Simulation summary

When Ti6Pd7Al16 [Fm-3m] is calculated with r2SCAN, the electron-phonon coupling strength is 0.66, the Σλ_ν/λ for the three lowest phonon branches (ν = 1–3) is 41 %, the Tc is 2.7 K, the anisotropic Tc is 3.2 K, the critical temperature Tc estimated with McMillan's equation is 3.1 K and the Tc (Allen-Dynes) is 3.2 K.
When rhombohedral intermetallic Ca2Ni3Cu [R-3m] is calculated with r2SCAN, the electron-phonon coupling strength is 0.25, the Σλ_ν/λ for the three lowest phonon branches (ν = 1–3) is 24 %, the Tc is 0.00 K, the anisotropic Tc is 0.00 K, the γ (with electron-phonon mass enhancement) is 13 mJ/(K² mol of formula units) and the DOS at EF summed over both spin channels is 0.72 per eV per atom.
When hexagonal HfMoAs (hafnium molybdenum arsenide) [P-62m] is calculated with r2SCAN, the electron-phonon coupling strength is 0.36, the Σλ_ν/λ for the three lowest phonon branches (ν = 1–3) is 17 %, the Tc is 0.11 K, the anisotropic Tc is 0.21 K, the critical temperature Tc estimated with McMillan's equation is 0.13 K and the Tc (Allen-Dynes) is 0.13 K.
We ran r2SCAN on hexagonal intermetallic Ba5Al5Sn [P-6m2] and found that its electron-phonon coupling strength is 0.31, its Σλ_ν/λ for the three lowest phonon branches (ν = 1–3) is 17 %, its Tc is 0.00 K, its anisotropic Tc is 0.00 K, its γ (with electron-phonon mass enhancement) is 8.1 mJ/(K² mol of formula units) and its DOS at EF summed over both spin channels is 0.24 per eV per atom.
We ran r2SCAN on tetragonal intermetallic ScMgRh4Al2 [P4/mmm] and found that its electron-phonon coupling strength is 0.08, its Σλ_ν/λ for the three lowest phonon branches (ν = 1–3) is 28 %, its Tc is 0.00 K, its anisotropic Tc is 0.00 K, its γ (with electron-phonon mass enhancement) is 4.3 mJ/(K² mol of formula units) and its DOS at EF summed over both spin channels is 0.21 per eV per atom.
When MgNiGa2 [Cmcm] is calculated with r2SCAN, the electron-phonon coupling strength is 0.34, the Σλ_ν/λ for the three lowest phonon branches (ν = 1–3) is 26 %, the Tc is 0.00 K, the anisotropic Tc is 0.00 K, the γ (with electron-phonon mass enhancement) is 4.2 mJ/(K² mol of formula units) and the DOS at EF summed over both spin channels is 0.33 per eV per atom.
We ran r2SCAN on V2GaC MAX phase and found that its electron-phonon coupling strength is 0.32, its Σλ_ν/λ for the three lowest phonon branches (ν = 1–3) is 14 %, its Tc is 0.00 K, its anisotropic Tc is 0.12 K, its γ (with electron-phonon mass enhancement) is 7.4 mJ/(K² mol of formula units) and its DOS at EF summed over both spin channels is 0.60 per eV per atom.
We ran r2SCAN on orthorhombic intermetallic YPdGa [Pnma] and found that its electron-phonon coupling strength is 0.52, its Σλ_ν/λ for the three lowest phonon branches (ν = 1–3) is 30 %, its Tc is 0.99 K, its anisotropic Tc is 1.0 K, its critical temperature Tc estimated with McMillan's equation is 1.1 K and its Tc (Allen-Dynes) is 1.2 K.
We ran r2SCAN on orthorhombic intermetallic Y3Pd5 [Cmcm] and found that its electron-phonon coupling strength is 0.21, its Σλ_ν/λ for the three lowest phonon branches (ν = 1–3) is 23 %, its Tc is 0.00 K, its anisotropic Tc is 0.00 K, its γ (with electron-phonon mass enhancement) is 7.5 mJ/(K² mol of formula units) and its DOS at EF summed over both spin channels is 0.33 per eV per atom.
When Tb2Au2In [P4/mbm] is calculated with r2SCAN, the electron-phonon coupling strength is 0.59, the Σλ_ν/λ for the three lowest phonon branches (ν = 1–3) is 31 %, the superconducting critical temperature Tc in the absence of 4f moments is 1.0 K, the superconducting transition temperature from an anisotropic calculation without 4f moments is 1.3 K, the Tc (McMillan, no 4f moments) is 1.2 K and the critical temperature Tc from the Allen–Dynes formula with the 4f electrons treated as nonmagnetic is 1.2 K.
We ran r2SCAN on tetragonal SmAg2Si2 (samarium silver silicide) [I4/mmm] and found that its electron-phonon coupling strength is 0.20, its Σλ_ν/λ for the three lowest phonon branches (ν = 1–3) is 19 %, its superconducting critical temperature Tc in the absence of 4f moments is 0.00 K, its superconducting transition temperature from an anisotropic calculation without 4f moments is 0.00 K, its γ (with electron-phonon mass enhancement) is 2.8 mJ/(K² mol of formula units) and its DOS at EF summed over both spin channels is 0.19 per eV per atom.
When L12 YPt3 [Pm-3m] is calculated with PBEsol+SOC, the electron-phonon coupling strength is 0.28, the Σλ_ν/λ for the three lowest phonon branches (ν = 1–3) is 42 %, the Tc is 0.00 K, the anisotropic Tc is 0.00 K, the γ (with electron-phonon mass enhancement) is 9.9 mJ/(K² mol of formula units) and the DOS at EF summed over both spin channels is 0.82 per eV per atom.
We ran r2SCAN on L21 ScAu2In and found that its electron-phonon coupling strength is 0.67, its Σλ_ν/λ for the three lowest phonon branches (ν = 1–3) is 60 %, its Tc is 1.4 K, its anisotropic Tc is 1.6 K, its critical temperature Tc estimated with McMillan's equation is 1.7 K and its Tc (Allen-Dynes) is 1.7 K. Measurements on ScAu2In (CsCl type, Pm-3m) find a superconducting temperature of 3.02 K.
We ran PBEsol+SOC on tetragonal intermetallic CaMgAu5 [I-4m2] and found that its electron-phonon coupling strength is 0.32, its Σλ_ν/λ for the three lowest phonon branches (ν = 1–3) is 32 %, its Tc is 0.00 K, its anisotropic Tc is 0.00 K, its γ (with electron-phonon mass enhancement) is 7.7 mJ/(K² mol of formula units) and its DOS at EF summed over both spin channels is 0.35 per eV per atom.
When Fe2Co3 [I4/mmm] is calculated with PBEsol, the EPC constant λ for minority-spin electrons is 0.53 and the spin-resolved λtr for the minority channel is 0.58.
When orthorhombic YRhB4 (yttrium rhodium boride) [Pbam] is calculated with PBEsol, the electron-phonon coupling strength is 0.41, the Σλ_ν/λ for the three lowest phonon branches (ν = 1–3) is 4 %, the Tc is 0.86 K, the anisotropic Tc is 1.0 K, the critical temperature Tc estimated with McMillan's equation is 1.0 K and the Tc (Allen-Dynes) is 1.0 K.